{"compound": "diamond-cubic Ge", "space_group": "Fd-3m", "system": "vacancy of Ge next to interstitial O, at the measured lattice, charge -1, spin 1/2, about Cs symmetry, nucleus: Ge with 3 Ge at 2.46 to 2.55 Å, with the most spin", "method": "HSE06 hybrid DFT", "remark": "probably depends on the cell's size; sensitive to the k-mesh; the isotropic part lacks core polarization", "⁷³Ge isotropic HF parameter a [MHz]": -234, "anisotropic ⁷³Ge hyperfine coupling constant b (A∥ = a + 2b) [MHz]": -8.04}
{"compound": "shorted thin-film capacitor of wurtzite-structured Al0.75Y0.25N(0001) with N-terminated TaN(111) as top and bottom electrodes", "system": "8-cation-layer film, minority cations ordered in zigzag chains, NaCl-type TaN electrodes strained to the film's lattice, monodomain, sharp interfaces", "method": "LDA on r2SCAN+rVV10 geometries", "remark": "the same calculation in HSE06 missed its lab check; the electrode is strained by up to 7.8%; an electrode reconstructed", "electron barrier height for polarization directed away from the interface [eV]": 0.89, "φ_Bn at the interface where P points from the film into the electrode [eV]": 1.16, "hole Schottky barrier height with polarization pointing away from the interface [eV]": 1.85, "hole barrier height for polarization directed toward the interface [eV]": 1.58}
{"compound": "interstitial hydrogen near the interface between amorphous Al2O3 and the underlying amorphous In3GaZn2O8", "system": "depth of 3.6 Å in amorphous In3GaZn2O8 from interface 2, 1 O neighbor(s) in charge state +1, 1 In and 1 Zn neighbor(s) in charge state -1", "method": "HSE06 hybrid DFT", "remark": "one site in one model; shallow levels aren't counted", "most stable charge state over the full E_F range of the a-In3GaZn2O8 bandgap [e]": 1}
{"compound": "dissociative electron attachment to gas-phase RuHCl2 yielding Cl⁻ and RuHCl", "method": "PBE0-D3(BJ)//ωB97X-D3(BJ)", "remark": "not checked against measurements; a ground state's spin is unsure", "thermodynamic energy threshold E_thr at 0 K [eV]": 0.36}
{"compound": "gaseous GaH(OEt)⁺", "system": "singlet, cation of: ethoxohydridogallium", "method": "ωB97X-D3(BJ)", "Hirshfeld charge on Ga [e]": 0.92, "Hirshfeld charge of the monatomic H ligand on the Ga center [e]": 0.03, "q_Hirshfeld(OEt) [e]": 0.05}
{"compound": "gas-phase dissociative electron attachment e⁻ + GeH2(NMe3) → GeH(NMe3)⁻ (as loosely held pieces) + H", "method": "CCSD(T)//ωB97X-D3(BJ)", "remark": "not checked against measurements", "thermodynamic energy threshold E_thr at 0 K [eV]": 2.83}
{"compound": "gaseous SiF2(NH3)", "system": "name: amminedifluorosilicon", "method": "binary-encounter-Bethe (BEB) theory on Hartree-Fock orbitals with an ωB97M-V threshold", "remark": "not checked against measurements", "maximum total EI cross section [Å²]": 7.55, "electron kinetic energy at the ionisation cross-section peak (E_peak) [eV]": 88}
{"compound": "gas-phase dissociation RhCp(CO)(PF3)⁺ → RhCp(PF3)⁺ + CO", "method": "ωB97M-V//ωB97X-D3(BJ)", "remark": "not checked against measurements", "D(0 K) [eV]": 1.66}